Computed values

formula, space group, case, functional, remark, result
Mg3CdZn4O8, P3m1, "neutral Mg vacancy (site 1 of 3), 48-atom cell, from the pure elements", PBEsol, -, energy of formation 8.1 eV
In8S3Se3Te2, Cm, "2D slab, 2 layers", r²SCAN+D3(BJ)-ATM, doubtful, VBM depth below vacuum 5.5 eV
Al5As6Ga3Sb2, R3m, -, r2SCAN, -, formation energy -0.4 eV per atom
Ni3GeSi, -, "(11-20) film, about 8 Å thick (on the ordered crystal's own axes), with V for the outermost Ge", r2SCAN, doubtful, work function 4.9 eV